{"compound": "HfO2/SiO2 on Si0.75Ge0.25(001) strained to Si", "system": "O atom (bonded to 1 Si at 1.61 Å and 1 Sb at 1.96 Å with an angle of 151°; bonded to the added Sb; 0.1 Å into the amorphous SiO2 from the Si0.75Ge0.25/SiO2 interface at the channel's lower face) at a Si dangling bond (backed by two Ge and one O) with Sb in place of the Si (charge 0; at the Si0.75Ge0.25/SiO2 interface at the channel's lower face) in a stack", "method": "HSE06 ΔSCF", "remark": "atoms' shifts narrowly missed their lab check; one small model of the interface; the alloy is an ordered stand-in", "O 1s BE shift vs. the same atom without the defect [eV]": -0.85}
{"compound": "monoclinic HfO2(010) slab contacted on both sides by TiN(001)", "system": "O atom (bonded to 1 Hf at 1.93 Å, 1 Ti at 2.00 Å and 1 La at 2.18 Å; bonded to the added La; 1.9 Å into the monoclinic HfO2(010) from the electrode's outer plane) at La on Hf's site (2.8 Å into the monoclinic HfO2(010) from the electrode's outer plane) in a stack", "method": "LAK ΔSCF on r²SCAN geometries", "remark": "atoms' shifts narrowly missed their lab check; one small model of the interface; the stack has a lower, rebuilt form; the shift's zero is unsure by a few tenths of an eV", "O 1s core-level binding-energy shift ΔE_B from the mean peak position 3 to 5.5 Å from the metal in monoclinic HfO2(010) with the defect absent [eV]": -1.03}
{"compound": "monoclinic HfO2(-111) hydroxylated to 2.3 bridged and 2.3 terminal OH groups/nm²", "system": "O atom (in C12H27HfO3; bonded to C and Hf) of the adsorbed product of the step O-H* + Hf(OtBu)4 → O-Hf(OtBu)3* + tBuOH, adsorbed at an areal density of 0.76/nm²", "method": "r²SCAN ΔSCF on r²SCAN+rVV10 geometries", "remark": "not checked against measurements; the product may have lower forms", "core-level O 1s binding-energy shift (relative to O bonded to C and Hf in gaseous Hf(OtBu)4) [eV]": -0.07, "initial-state part of the O 1s shift (relative to O bonded to C and Hf in gaseous Hf(OtBu)4) [eV]": 0.89, "final-state (screening) part of the O 1s shift (relative to O bonded to C and Hf in gaseous Hf(OtBu)4) [eV]": -0.96}
{"compound": "amorphous In-Ga-Zn oxide (In:Ga:Zn = 3:1:1)", "system": "O atom (neighbours Zn at 1.93 Å (which has 4 O), Zn at 1.94 Å (4 O), Zn at 1.96 Å (4 O), In at 2.09 Å (5 O); 2.98 Å from the defect) at an O vacancy (charge +2; the missing O was bonded to 2 In and 2 Zn; nearest metals Zn at 2.2 Å, Zn at 2.7 Å, In at 2.9 Å, Ga at 3.1 Å and Ga at 3.1 Å)", "method": "HSE06 ΔSCF on r²SCAN geometries", "remark": "not checked against measurements; a learned potential made the glass; without the cell's charged background, about 0.2 eV higher per unit of positive charge", "O 1s core-level binding energy shift relative to the O average in the defect-free film [eV]": 0.39}